First-principles data

[PET-OMAD-S (machine-learned potential)] Tl3BiSe3 [R3m]: isotropic shear modulus μ (Hill approximation) = 8.68 GPa, modulus of elasticity (Hill average) = 23.10 GPa, elastic stiffness coefficient c11 = 38.96 GPa, elastic stiffness coefficient c12 = 14.35 GPa, elastic stiffness coefficient c13 = 18.54 GPa, elastic stiffness coefficient c33 = 26.53 GPa
[PBEsol] GeSiS4 [No. 82]: isotropic shear modulus μ (Hill approximation) = 16.44 GPa, modulus of elasticity (Hill average) = 40.09 GPa, elastic stiffness coefficient c11 = 47.00 GPa, elastic stiffness coefficient c12 = -2.35 GPa, elastic stiffness coefficient c13 = 24.15 GPa
[MACE-MPA-0 (machine-learned potential)] CoGa2 [No. 123]: isotropic shear modulus μ (Hill approximation) = 64.35 GPa, modulus of elasticity (Hill average) = 164.8 GPa, highest Gamma-point phonon wavenumber of the calculated cell = 290.0 cm-1, Poisson's ratio (Hill) = 0.280, speed of sound (longitudinal, polycrystalline) = 5.325 km s⁻¹, transverse sound velocity v_t of the polycrystalline aggregate = 2.943 km s⁻¹
[PBEsol] Hg4Se2STe [No. 6]: isotropic shear modulus μ (Hill approximation) = 13.26 GPa, modulus of elasticity (Hill average) = 36.50 GPa, Poisson's ratio (Hill) = 0.377, speed of sound (longitudinal, polycrystalline) = 2.904 km s⁻¹, transverse sound velocity v_t of the polycrystalline aggregate = 1.292 km s⁻¹, Debye temperature from elastic constants = 140.8 K